{"formula": "the gas-phase dissociative electron attachment e⁻ + AlMe(NH2)2 → AlMe(NH2) + NH2⁻", "xc": "r2SCAN-D4//ωB97X-D3(BJ)", "remark": "not checked against measurements", "thermodynamic threshold (T = 0 K) [eV]": 3.82}
{"formula": "CHCHC(C)O* + O* -> CCHC(C)O* + OH* on Mo (321)", "xc": "r2SCAN+rVV10//rev-vdW-DF2", "remark": "the same calculation in rev-vdW-DF2 missed its lab check", "activation barrier from reactants adsorbed at infinite separation [eV]": 1.30}
{"formula": "gas-phase reaction Ru(EtCp)Me(CO)2 + NH3 → Ru(EtCp)(NH2)(CO)2 + CH4", "xc": "PBE0-D3(BJ)", "remark": "not checked against measurements; the barrier from the reactants' complex may be much higher", "Δ‡H (one step, 298 K, from separated reactants) [kJ mol⁻¹]": 219.6, "single-step activation entropy from isolated reactants at T = 298 K, p = 1 bar [J/(mol K)]": -141}
{"formula": "Ge", "case": "complex of nitrogen at a substitutional site and a hydrogen interstitial defect (N_Ge–H_i), lowest-energy configuration for each charge state", "xc": "HSE06", "defect relaxation volume for q = 0 [Å3]": -11.2, "biaxial strain coefficient of the formation energy, (001) plane, tensile strain positive, charge state q = 0 [meV/%]": 66, "lowest slope of formation energy vs. tensile strain among defect orientations, uniaxial stress along [110], charge 0 [meV/%]": -32, "strain derivative of the defect formation energy for uniaxial stress along [110] (tensile strain positive), charge state 0, maximum over defect orientations [meV/%]": 97}
{"formula": "RhH(CO)4* → RhH(CO)3* + CO* on Rh(111)", "xc": "harmonic transition-state theory on RPBE//rev-vdW-DF2", "remark": "the barrier may be far too high, as the path may not begin at the reactant's lowest pose; it probably has a faster way to split", "log10 of the reverse rate constant in s⁻¹ at 300 °C, per site at unit coverages": 1.6, "log10 of the fraction of gas-phase collisions with the surface that lead to reaction at 300 °C": 0.0}
{"formula": "Cl/Si0.5Ge0.5(100)-(2×1) at a coverage of one Cl on each dimer atom", "case": "etch step (*Ge)(*Si)(*SiCl)GeCl + HCl(g) → (*Ge)(*Si)GeCl2 + *SiHCl (HCl breaking the Ge-Si dimer bond), at the Ge that starts bonded to Cl at 2.16, Si at 2.41, Si at 2.47 and Ge at 2.44 Å, whose 2.47 Å bond breaks, 1.22 nm² cell", "xc": "r2SCAN+rVV10", "remark": "one random arrangement of the alloy", "change in outward dipole moment per cell from the initial surface to the transition state [e Å]": -0.01, "Hirshfeld charge on the reacting Ge atom at the transition state [e]": 0.18, "Hirshfeld charge on the reacting Si atom at the transition state [e]": 0.07, "Hirshfeld charge on the reacting Cl atom at the transition state [e]": -0.06, "Hirshfeld charge on the reacting H atom at the transition state [e]": 0.00, "outward dipole moment of the cell with the products adsorbed, relative to the unreacted surface [e Å]": -0.01}
{"formula": "a-HfO2 with 6.7 F/nm²", "case": "ligand transfer F* + SnCl4 → Cl* + SnFCl3, which hands Cl to a top Hf atom (originally bonded to 5 F and 1 O), simulation cell with a 1.19 nm² cross-section parallel to the surface", "xc": "r2SCAN+rVV10", "remark": "one patch of a glass that a learned potential made; the surface is metastable, as it has a lower form", "net Bader charge on the reacting Hf atom at the saddle point [e]": 2.78, "net Bader charge on the reacting F atom at the saddle point [e]": -0.74, "net Bader charge on the reacting Sn atom at the saddle point [e]": 2.28, "net Bader charge on the reacting Cl atom at the saddle point [e]": -0.66}
{"formula": "amorphous mixed oxide of indium, gallium and zinc in the atomic proportions 4:1:1", "case": "O atom (neighbours Ga at 1.88 Å (which has 5 O), Ga at 1.94 Å (5 O), Zn at 2.13 Å (6 O), In at 2.49 Å (6 O)), pristine, quenched model 2, 1 eV broadening, energies calibrated against the measured ZnO peak", "xc": "r2SCAN with half a core hole", "remark": "such values missed their lab check; a learned potential made the glass", "X-ray absorption onset E_onset at the O K edge (0.25 Mb criterion) [eV]": 532.46, "centroid energy of the O K-edge absorption spectrum between 528 and 548 eV [eV]": 538.92, "O K-edge XANES peak energy (peak 1 of 3) [eV]": 535.0, "O K-edge XAS peak position (peak 2 of 3) [eV]": 538.7, "photon energy at the 3rd of 3 O K-edge absorption maxima [eV]": 544.6}
{"formula": "gas-phase BF(OH2) fragmentation yielding BF and H2O", "xc": "CCSD(T)//ωB97X-D3(BJ)", "remark": "not checked against measurements; the neutral has a lower form", "0 K bond dissociation energy [eV]": 0.03}
{"formula": "t-Hf0.5Zr0.5O2 (110) slab in vacuum (P42/nmc, 6 cation layers)", "case": "indexed on a 3.6 × 3.6 × 5.2 Å cell, Hf and Zr in alternate planes, at +1.5% biaxial strain, bare, held to its symmetry", "xc": "r2SCAN+rVV10", "remark": "the same calculation in HSE06 missed its lab check; keeps its phase only while its symmetry is held; the k-mesh can miss a band edge", "ionization energy from the bulk VBM averaged over both surfaces [eV]": 8.02}
{"formula": "GaInO4Zn", "sg": "P2/m, No. 10", "case": "complex of a silicon-on-gallium substitution and an oxygen self-interstitial (Si_Ga–O_i), Ga and Zn ordered in rows, charge +1, C1 but nearly Cs symmetry, local vibrational mode: the 4th highest of 4, mainly a stretch of Si-O", "xc": "r2SCAN", "remark": "its lab check passed, but had no case like this", "Δω_harm (¹⁶O → ¹⁸O at the defect O) [cm⁻¹]": -6.6, "²⁸Si→³⁰Si isotope shift of the harmonic frequency for the defect's Si atom [cm⁻¹]": -0.7}
{"formula": "a Ga dangling bond (backed by two As and one O) near the interface of Al2O3 on cation-terminated In0.5Ga0.5As(001)", "case": "0.5 Å into the In0.5Ga0.5As from interface 2, the lower cation-terminated (001) face of In0.5Ga0.5As against Al2O3, total charge 0, reaction: Ga-H → H in one of that atom's back bonds", "xc": "r2SCAN + harmonic transition-state theory", "remark": "one path at one site in one model; the bonds that change differ from those named; only H's modes are counted; no tunnelling; not checked against measurements", "H/D KIE for the forward step at 125 °C": 1.9, "H/D KIE for the forward step at 400 °C": 1.6, "reverse H/D kinetic isotope effect at 125 °C": 2.0, "reverse H/D kinetic isotope effect at 400 °C": 1.7}
{"formula": "SiO2/Si(001) (model 3)", "case": "O atom (bonded to 2 Si at 1.61 to 1.62 Å with an angle of 139°; 3.8 Å from the defect's centre; 3.0 Å into the amorphous SiO2 from the interface) at a Si dangling bond (backed by three Si, a centre of the Pb family) with added Cl (charge 0; 0.2 Å into the Si from the interface) in a stack", "xc": "HSE06 ΔSCF", "remark": "atoms' shifts narrowly missed their lab check; one small model of the interface", "ΔEB(O 1s) referenced to the average line position inside the a-SiO2 layer without the defect [eV]": -0.29}
{"formula": "unmodified tantalum (110)", "case": "ordered monolayer of the thiol C12H26S (R-SH → RS* + ½ H2, R = dodecyl), molecules packed at 4.35 per nm², 1 to a cell", "xc": "r2SCAN+rVV10 on rev-vdW-DF2 geometries", "remark": "not checked against measurements", "reaction energy per molecule relative to the uncoated surface and gas-phase molecules (negative = favorable) [eV]": -3.96, "bare-substrate work function [eV]": 5.01}
{"formula": "GaP", "case": "tungsten-on-gallium substitution (WGa), -1 charge state, excluding phonon scattering by free carriers", "xc": "r2SCAN + T-matrix and Boltzmann transport", "remark": "this method missed its lab check on dopants that give free carriers; the defect's scattering is probably a little low", "lattice contribution to the thermal conductivity at 300 K with 1 × 10¹⁷ defects per cm³ [W/(m K)]": 103, "κ_lat(300 K) at a defect concentration of 1×10¹⁸ cm⁻³ [W/(m K)]": 100, "lattice thermal conductivity at 300 K for a defect concentration of 1 × 10¹⁹ cm⁻³ [W/(m K)]": 79.7, "lattice thermal conductivity at 300 K for a defect concentration of 1 × 10²⁰ cm⁻³ [W/(m K)]": 41.1, "lattice thermal conductivity κL (300 K, 1e21 defects/cm³) [W/(m K)]": 15.9}
{"formula": "B(OH)F-OSi(OH)3 (solvent: water)", "case": "before reaction begins at the bond denoted by the dash", "xc": "ωB97M-V/SMD//B3LYP-D4", "B-O WBO (bond to leaving group)": 0.97, "intrinsic atomic orbital partial charge on the central boron atom [e]": 1.08, "IAO partial charge of the leaving oxygen atom [e]": -0.88, "HOMO energy level (E_HOMO) [eV]": -11.726, "E_LUMO (possibly a diffuse state) [eV]": 0.464}
{"formula": "an isolated pair of neutral Mn and Fe atoms", "case": "lowest electronic state found, classical scattering by the repulsive part of the potential, by centre-of-mass energy", "xc": "scalar-relativistic ωB97M-V", "remark": "not checked against measurements", "transport cross section at 100 eV [Å²]": 2.86, "transport cross section at 300 eV [Å²]": 1.81, "transport cross section at 1000 eV [Å²]": 1.00, "transport cross section at 3000 eV [Å²]": 0.530}
{"formula": "SiF on (010)-oriented NiSi with a mixed Ni/Si terminating layer (crystal axes chosen so that b < a < c)", "xc": "RPBE//rev-vdW-DF2", "remark": "the same calculation in rev-vdW-DF2 missed its lab check", "formation energy w.r.t. HF(g) + SiH4(g) + H2(g) [eV]": -1.69}
{"formula": "dissociation of an isolated CClBr molecule into CCl and Br⁻ upon capture of a free electron", "xc": "PBE0-D3(BJ)//ωB97X-D3(BJ)", "remark": "not checked against measurements", "thermodynamic threshold (T = 0 K) [eV]": -0.58}
{"formula": "corundum (Al2O3)", "case": "complex of a carbon-on-aluminum substitution and a nitrogen-on-oxygen substitution (CAl–NO), charge -1, spin 1/2, about C1 symmetry, nucleus: C with 1 N at 1.38 Å and 2 O at 1.44 Å, part of the defect and with the most spin", "xc": "PBEsol on HSE06 geometries", "remark": "this charge is never the stable one", "¹³C Fermi contact term a [MHz]": 253, "¹³C anisotropic hyperfine parameter b (A∥ = a + 2b) [MHz]": 68.8, "net spin within the atom's Voronoi cell [electrons]": 0.589}
{"formula": "FE HfO2(111) (Pca2_1) between N-terminated VN(111) plates with no voltage across them", "case": "film thickness 6 cation planes, misfit strain taken up by rock-salt VN, sharp interfaces, no domain walls, P measured from cubic fluorite", "xc": "RPBE on r2SCAN+rVV10 geometries", "remark": "the same calculation in r2SCAN+rVV10 missed its lab check; the electrode is strained by up to 7.3%; an electrode reconstructed; sensitive to the k-mesh; sensitive to spin; includes any change in the interface's bonding", "Φn(P away from electrode) − Φn(P toward electrode) [eV]": -0.20}
{"formula": "amorphous In-Zn oxide (In:Zn = 2:1)", "case": "In atom (neighbours O at 2.10, 2.11, 2.14, 2.17, 2.21 and 2.34 Å; nearest metal Zn at 3.12 Å; 2.91 Å from the defect) at interstitial H (charge 0; as H on metal; nearest metals Zn at 1.8 Å, Zn at 1.9 Å, Zn at 2.4 Å, In at 2.6 Å and In at 2.9 Å)", "xc": "LAK on r2SCAN geometries", "remark": "a learned potential made the glass; the structure isn't a minimum in HSE06; this form is never the stable one in HSE06", "s-like net spin within the atom's PAW radius [electrons]": -0.002, "on-site p spin magnetisation within the PAW radius [electrons]": -0.003, "d-orbital spin population in the atom's PAW sphere [electrons]": 0.000}
{"formula": "HfO2 (polar orthorhombic Pca2₁) doped with La on 6.25% of the cation sublattice and charge-balanced by vacancies on 1.56% of O sites", "case": "(111) thin film under +2% epitaxial strain, equal biaxial, one Hf30La2O63 SQS supercell, single-domain, Cartesian 1 along the longest lattice vector of the polar cell, 3 along +P with fluorite as the zero of polarization", "xc": "LDA", "remark": "not checked against measurements", "elastic constant C44 [GPa]": 82, "elastic constant C55 [GPa]": 69, "elastic constant C66 [GPa]": 105}
{"formula": "Si", "case": "copper interstitial defect (Cu_i), optimal growth conditions for doping, Cu at -0.1 eV on a chemical-potential scale where the pure element is 0", "xc": "r2SCAN with HSE06 band edges", "remark": "a lower state may be missing", "ΔEf(q = +1) with the Fermi energy at the VBM [eV]": 0.97, "ΔEf(q = 0) with the Fermi energy at the VBM [eV]": 2.02, "formation energy with the Fermi level at midgap [eV]": 1.54}